DFT results

With DFT (PBE), we obtain for Na3LiI4 (space group P-43m) an electron effective mass of 0.36 m₀.

Calculations on hexagonal lithium bismuthide (space group P6$_3$/mmc) (uniaxial strain ∥ [0001]: -2.4%, transverse dimensions constant) with PBE+D3 yield an electron effective mass of 0.27 m₀.

Calculations on LiMnO2 (space group Fddd) with DFT (PBEsol) (remark: doubtful) yield an electron effective mass of 1.73 m₀.

With vdW-DF-cx, we obtain for w-boron nitride (-0.8% (11$\bar{2}$0) biaxial strain) an electron effective mass of 0.41 m₀.

With DFT (PBEsol), we obtain for PbSnTi2O6 (space group P4/mmm) (on the lattice of PbSnZr2O6) (remark: doubtful) an electron effective mass of 0.75 m₀.

With MS2, we obtain for rhombohedral magnesium cadmium zinc selenide Mg$_2$CdZn$_5$Se$_8$ (space group R3m) an electron effective mass of 0.13 m₀.

Calculations on Cd3SeTe2 (space group Imm2) (+2.4% shear strain between [010] and [100]) with DFT (PBEsol) yield an electron effective mass of 0.05 m₀.

Calculations on tetragonal GeSiO$_4$ (space group I4$_1$md) with r2SCAN meta-GGA yield an electron effective mass of 0.34 m₀.

With DFT (PBEsol), we obtain for orthorhombic Li$_2$HOCl (space group Pnma) (+1.2% (001) biaxial strain) an electron effective mass of 0.56 m₀.

With DFT-LDA, we obtain for orthorhombic Al$_2$InPAs$_2$ (space group Imm2) an electron effective mass of 0.08 m₀.

With DFT (PBEsol), we obtain for orthorhombic barium titanium tin oxide Ba$_2$TiSnO$_6$ (space group Pmm2) (+1% biaxial strain in (010), no Poisson relaxation) an electron effective mass of 0.37 m₀.

Calculations on K2Ge2Se5 (space group P21/m) (+4.5% shear strain between [001] and [010]) with DFT (PBE) yield an electron effective mass of 0.36 m₀.

Calculations on 4H-silicon with DFT (PBEsol) yield an electron effective mass of 0.30 m₀. When Si (phase not stated) is measured, the electron mass is 0.19 m_e (light electrons (smaller of two masses)).

Calculations on rhombohedral indium gallium arsenide InGa$_5$As$_6$ (space group R3) (lattice fixed to that of InGa$_5$P$_6$) with DFT (PBEsol) yield an electron effective mass of 0.11 m₀.

Calculations on HgAlGaSe4 (space group I-4) with r2SCAN meta-GGA yield an electron effective mass of 0.18 m₀.

Calculations on tetragonal lithium nitride hydride (space group I4$_1$/a) with DFT (PBEsol) yield an electron effective mass of 0.47 m₀.